## boron-doped HfO2 in the polar Pca2_1 phase, B on 6.25% of cation sites with compensating V_O on 1.56% of O sites, mechanically free, single Hf30B2O63 SQS, monodomain, long axis as 1, polarization as 3, sign of P taken from the fluorite reference
r2SCAN meta-GGA results
remark: not checked against measurements
elastic constant C44: 82 GPa
elastic constant C55: 67 GPa
elastic constant C66: 110 GPa

## HfCp2Cl2 adsorbed on diamond(100)-(2×1), with one H on each dimer atom, undissociated, 0.99 molecules/nm²
r2SCAN+rVV10 results
remark: not checked against measurements
electronic adsorption energy ΔE_ads, exothermic negative: -0.65 eV

## 2×2 Ga adatom structure of clean GaN(0001), neutral Mg atom on Ga's site, cell cross-section 1.05 nm² parallel to the surface
r2SCAN+rVV10 results
remark: the polar slab has an unscreened field
mean length of the Mg atom's bonds to the host (in an adatom's place): 2.70 Å
mean length of the Mg atom's bonds to the host (in the top atomic layer (a site that bears an adatom)): 2.23 Å
mean length of the Mg atom's bonds to the host (in the top atomic layer (a threefold site)): 2.02 Å
average Mg–host bond length for Mg in the third atomic layer: 2.06 Å
mean length of the Mg atom's bonds to the host (in the fifth atomic layer): 2.05 Å

## YF3(010) surface, reaction Y(acac)3* → Y vacancy + Y(acac)3(g) at a top Y atom (originally bonded to 8 F), simulation cell with a 1.66 nm² cross-section parallel to the surface
RPBE//r2SCAN+rVV10 results
remark: not checked against measurements; a state may be metastable
energy required for desorption of the etch product: -1.08 eV

## amorphous InGaZnO4, Zn atom (bonded to 4 O; 3.95 Å from the defect) at interstitial H (charge +1; as a hydroxyl; nearest metals Ga at 2.4 Å, In at 2.6 Å, Ga at 2.8 Å, Ga at 2.9 Å and Zn at 3.0 Å)
HSE06 on r2SCAN geometries results
remark: such values missed their lab check; a learned potential made the glass; includes a lasting rearrangement of the glass
⁶⁷Zn quadrupolar coupling constant C_Q: -23.4 MHz

## zircon (ZrSiO4), vacancy–H defect pair (V_Zr–H_i), ground-state structure at each charge state q
HSE06 hybrid DFT results
remark: not checked against measurements
algebraically smallest eigenvalue of P_ij, the elastic dipole tensor, in the -3 charge state with E_F at the valence-band edge (positive if the crystal expands): 10.7 eV
median eigenvalue of P_ij for q = -3 and E_F = E_v (positive = lattice expansion): 12.8 eV
most positive principal value of the elastic dipole tensor for charge state -3, Fermi level pinned at the VBM (positive for an expansive defect): 21.6 eV

## N-decorated O vacancy near the interface of amorphous Al2O3 on amorphous InGaZn4O7, within non-crystalline InGaZn4O7, 6.4 Å from interface no. 1
HSE06 hybrid DFT results
remark: one site in one model; shallow levels aren't counted; includes a wider rearrangement of the stack
preferred charge state for a Fermi level at the valence band top of amorphous InGaZn4O7: 3 e
q(E_F = E_CBM), a-InGaZn4O7: -1 e

## hydroxylated bixbyite In2O3(111), with 3.4 bridging OH per nm², reaction O-H* + O-ZnEt* → (O)2Zn* + C2H6 (later ligand exchange; following O-H* + ZnEt2 → O-ZnEt* + C2H6; the grafted Zn is bonded to one O and one OH of the surface), 1.78 nm² cell
HSE06-D3(BJ)//r2SCAN+rVV10 results
remark: r2SCAN+rVV10 missed its lab check on barriers; may be largely strain; the saddle covers only part of the step
activation energy barrier (E_a): 1.66 eV
barrier for the back reaction of the adsorbed products: 0.53 eV

## an O vacancy with added 2 H near the interface of amorphous Al2O3 on amorphous InGa3Zn2O8, 0.4 Å into the amorphous Al2O3 from interface 2
HSE06 hybrid DFT results
remark: one site in one model
total spin magnetization in charge state 0: 0.00 Bohr magnetons

## (100)-(2×1) Si0.5Ge0.5 with one Cl on each dimer atom, etch step (*Ge)(*GeCl)(*Si)SiCl + HCl(g) → (*Ge)(*GeCl)SiCl2 + *SiH (HCl breaking the Si-Si back bond), simulation cell with a 1.22 nm² cross-section parallel to the surface
transition-state theory on rev-vdW-DF2//r2SCAN+rVV10 results
remark: r2SCAN+rVV10 missed its lab check on barriers; one random arrangement of the alloy
lg(r/s⁻¹) per free surface site at 25 °C, starting from the gas at a pressure of 1 Torr: -20.2
lg(r/s⁻¹) per free surface site at 250 °C, starting from the gas at a pressure of 1 Torr: -10.3
lg(r/s⁻¹) per free surface site at 600 °C, starting from the gas at a pressure of 1 Torr: -4.9
base-10 logarithm of the forward rate constant in s⁻¹ at 25 °C, with the adsorbed state as the initial state: -13.4

## wurtzite AlN, C–vacancy defect pair (C_N–V_N), charge +3, spin 1/2, about Cs symmetry, nucleus: Al with 2 N at 1.80 Å and 1 C at 1.89 Å, 1.89 Å from the atom with the most spin
HSE06 hybrid DFT results
²⁷Al nuclear quadrupole coupling constant (NQCC): 32.4 MHz
asymmetry parameter of the electric-field-gradient (EFG) tensor: 0.06
net spin within the atom's Voronoi cell: -0.004 electrons
net s-electron spin within the atom's projector augmented-wave sphere: -0.005 electrons
atomic p spin population ρ_p (PAW sphere): -0.006 electrons
d-orbital spin population in the atom's PAW sphere: 0.007 electrons

## the reaction BH* → B* + H* on Ru(10-15)
harmonic transition-state theory on RPBE//rev-vdW-DF2 results
log10 k_f(200 °C) in s⁻¹: 11.3
log10 k_f(300 °C) in s⁻¹: 11.6
log10 k_f(400 °C) in s⁻¹: 11.8
base-10 logarithm of the per-site reverse rate constant in s⁻¹ at 300 °C and unit coverages: 9.4

## gaseous BHCl⁻, anion of: chlorohydridoboron
ωB97M-V//ωB97X-D3(BJ) results
spin degeneracy of the electronic ground state: 1

## cubic RuAl (space group Pm-3m), V_Al–P complex, P coordination: 8 Ru + 6 Al, vacancy E_f included, P ref.: PH3 with H2 evolved, Al ref.: pure element
PBEsol on rescaled r2SCAN geometries results
remark: not checked against measurements
solution energy E_sol excluding zero-point energy: -0.55 eV
E_sol incl. r2SCAN ZPE: -0.74 eV

## surface step SiH3OC(CH3)(CHC(CH3)(O))* → SiH2OC(CH3)(CHC(CH3)(O))* + H* on the Pt(111) surface
harmonic transition-state theory on RPBE//rev-vdW-DF2 results
remark: it probably has a faster way to split; the saddle is mainly another motion than the bond's breaking
base-10 logarithm of the per-site reverse rate constant in s⁻¹ at 300 °C and unit coverages: -1.6
reactive sticking coefficient at 300 °C (log10): -12.2

## EtOH adsorbed on amorphous HfO2 with 6.7 F per nm², undissociated, 0.84 molecules/nm²
ωB97M-V//r2SCAN+rVV10 results
remark: not checked against measurements; one small patch, and a learned potential made the glass; the surface is metastable, as it has a lower form; a bond of the surface opens
electronic adsorption energy ΔE_ads, exothermic negative: -1.56 eV